DFT results

[DFT-PBEsol] Na₄AgAlSn₂ (C2/m), uniaxially strained by +2% along [001]: strain-induced change in total energy = 1.133 meV/atom, uniaxial stress σ (positive in tension) = 0.797 GPa
[DFT-PBE] Mg₂Ni (C2/m), 20 GPa: crystallographic density Dx = 3.889 g/cc, average nearest-neighbor distance = 2.458 angstrom, minimum Ni–neighbor distance d_min = 2.458 angstrom; vs observed: Mg2Ni (hexagonal, P6222) at ambient pressure: density 3.43 g/cm³ (calculated from unit cell)
[DFT-PBEsol] Sc₅InN₆ (C2/m): B0 = 207 GPa
[PET-MAD-S 1.6 (machine-learned potential)] SrLa₂P₂Cl₂ (Cc): formation energy per atom = -2.07 eV per atom